Compound	Symmetry	System	Method	Result	measured
Cs6Ag2Ta3Te12	Fddd	no spin	r²SCAN+rVV10	density ρ 5.36 g/cc; crystal binding energy relative to isolated atoms 3.65 eV/atom; DOS at the Fermi level 0.471 per eV per atom	-
Ti7TaO16	P-42m	-	r2SCAN	density ρ 4.60 g/cc; energy relative to the most stable decomposition products -3 meV per atom; crystal binding energy relative to isolated atoms 6.87 eV/atom; DOS at the Fermi level 0.17 per eV per atom	-
Sr5CuIr4O18	P1	-	r2SCAN	density ρ 6.50 g/cc; energy relative to the most stable decomposition products 59 meV per atom; crystal binding energy relative to isolated atoms 4.95 eV/atom	-
PaTc3B2	P6/mmm	-	r2SCAN	density ρ 11.15 g/cc; energy relative to the most stable decomposition products 86 meV per atom; crystal binding energy relative to isolated atoms 6.62 eV/atom; DOS at the Fermi level 0.87 per eV per atom	-
Pt3Si	C2/m	-	PBEsol	density ρ 17.44 g/cc; energy relative to the most stable decomposition products 24 meV per atom; DOS at the Fermi level 0.17 per eV per atom	density = 17.56 g/cm³ (α, low-temperature, GePt3 type)
BeCrO4	P3121	-	r²SCAN+rVV10	density ρ 2.84 g/cc; energy relative to the most stable decomposition products -2 meV per atom; crystal binding energy relative to isolated atoms 5.32 eV/atom	-
KLiBaCaH6	F-43m	-	r2SCAN	density ρ 2.53 g/cc; energy relative to the most stable decomposition products 80 meV per atom; crystal binding energy relative to isolated atoms 2.55 eV/atom	-
NaTi5O8	C2/m	-	r2SCAN	density ρ 4.13 g/cc; energy relative to the most stable decomposition products 71 meV per atom; crystal binding energy relative to isolated atoms 6.35 eV/atom; DOS at the Fermi level 0.30 per eV per atom	-
SrO	P4/mnc	-	r2SCAN	density ρ 4.75 g/cc; energy relative to the most stable decomposition products 106 meV per atom; crystal binding energy relative to isolated atoms 5.19 eV/atom	SrO (cubic, Fm-3m): density = 5.1 g/cm³ (298 K); SrO (rock salt, Fm-3m): cohesive energy = 239.8 kcal/mol
LaOI	P4/nmm	-	r2SCAN	density ρ 5.65 g/cc; energy relative to the most stable decomposition products -179 meV per atom; crystal binding energy relative to isolated atoms 5.75 eV/atom	-
Bi14SnTcAs8S12	Pm	-	r2SCAN	density ρ 7.09 g/cc; energy relative to the most stable decomposition products 104 meV per atom; crystal binding energy relative to isolated atoms 2.95 eV/atom	-
Y3IrTe2	C2/m	-	r2SCAN	density ρ 7.07 g/cc; energy relative to the most stable decomposition products 37 meV per atom; crystal binding energy relative to isolated atoms 5.36 eV/atom; DOS at the Fermi level 0.55 per eV per atom	-
Mn2Co2NiRhSn2	R3m	-	r2SCAN	density ρ 9.24 g/cc; energy relative to the most stable decomposition products -5 meV per atom; crystal binding energy relative to isolated atoms 4.36 eV/atom; DOS at the Fermi level 0.19 per eV per atom	-
Hf9C4N6	P-1	-	r2SCAN	density ρ 12.17 g/cc; energy relative to the most stable decomposition products 24 meV per atom; crystal binding energy relative to isolated atoms 7.71 eV/atom; DOS at the Fermi level 0.13 per eV per atom	-
RhPd3Si2	P-62m	-	r2SCAN	density ρ 9.45 g/cc; energy relative to the most stable decomposition products 26 meV per atom; crystal binding energy relative to isolated atoms 5.21 eV/atom; DOS at the Fermi level 0.39 per eV per atom	-
ScRh5Al7	Imm2	-	PBEsol	density ρ 6.33 g/cc; energy relative to the most stable decomposition products 219 meV per atom; DOS at the Fermi level 0.48 per eV per atom	-
η-Ti3N2	R-3m	-	r2SCAN	density ρ 5.11 g/cc; energy relative to the most stable decomposition products 11 meV per atom; crystal binding energy relative to isolated atoms 6.38 eV/atom; DOS at the Fermi level 0.35 per eV per atom	-
LiZn2AlS4	Pc	-	r2SCAN	density ρ 3.10 g/cc; energy relative to the most stable decomposition products 10 meV per atom; crystal binding energy relative to isolated atoms 3.71 eV/atom	-
Th3PaAl8	P6/mmm	-	r2SCAN	density ρ 6.85 g/cc; energy relative to the most stable decomposition products 45 meV per atom; crystal binding energy relative to isolated atoms 4.83 eV/atom; DOS at the Fermi level 0.21 per eV per atom	-
Hf2BiH	P4/nmm	-	r²SCAN+rVV10	density ρ 11.88 g/cc; energy relative to the most stable decomposition products 80 meV per atom; crystal binding energy relative to isolated atoms 4.86 eV/atom; DOS at the Fermi level 0.36 per eV per atom	-
Be4GeAs4	P-43m	-	r2SCAN	density ρ 4.38 g/cc; energy relative to the most stable decomposition products 154 meV per atom; crystal binding energy relative to isolated atoms 3.45 eV/atom; DOS at the Fermi level 0.12 per eV per atom	-
CdAl2Te4	I-42m	-	r2SCAN	density ρ 4.90 g/cc; energy relative to the most stable decomposition products 17 meV per atom; crystal binding energy relative to isolated atoms 3.04 eV/atom	CdAl2Te4 (defect chalcopyrite or defect stannite): density = 5.1 g/cm³ (298 K)
AgZnMn4Se8	F-43m	-	r2SCAN	density ρ 5.54 g/cc; energy relative to the most stable decomposition products 17 meV per atom; crystal binding energy relative to isolated atoms 3.36 eV/atom; DOS at the Fermi level 0.31 per eV per atom	-
Rh2PdIn2S2	C2/m	-	HSE06	density ρ 7.95 g/cc; energy relative to the most stable decomposition products 32 meV per atom	-
LuCo4B4	P42/n	-	r2SCAN	density ρ 8.53 g/cc; energy relative to the most stable decomposition products -9 meV per atom; DOS at the Fermi level 0.25 per eV per atom	-
SrPb4Bi5Cu5O10Se5	P4/n	-	r²SCAN+rVV10	density ρ 8.72 g/cc; crystal binding energy relative to isolated atoms 4.02 eV/atom	-
CuHf2BTe2	P3m1	-	r2SCAN	density ρ 9.29 g/cc; energy relative to the most stable decomposition products 235 meV per atom; crystal binding energy relative to isolated atoms 5.14 eV/atom; DOS at the Fermi level 0.28 per eV per atom	-
Ca5TeSe4	R-3m	-	r²SCAN+rVV10	density ρ 3.97 g/cc; energy relative to the most stable decomposition products 13 meV per atom; crystal binding energy relative to isolated atoms 4.68 eV/atom	-
Na5NdO4	Immm	-	r2SCAN	density ρ 3.57 g/cc; energy relative to the most stable decomposition products 46 meV per atom	-
Li3In3SiTe4Se4	P-4	-	r²SCAN+rVV10	density ρ 4.58 g/cc; energy relative to the most stable decomposition products 13 meV per atom; crystal binding energy relative to isolated atoms 3.33 eV/atom	-
ordered Hf0.5Ti0.5Ir	P4/mmm	-	r2SCAN	density ρ 15.74 g/cc; energy relative to the most stable decomposition products 94 meV per atom; crystal binding energy relative to isolated atoms 7.25 eV/atom; DOS at the Fermi level 0.88 per eV per atom	-
Sr8Cu4(NO4)(AsO4)7	Pm	-	PBEsol	density ρ 4.29 g/cc; energy relative to the most stable decomposition products 67 meV per atom	-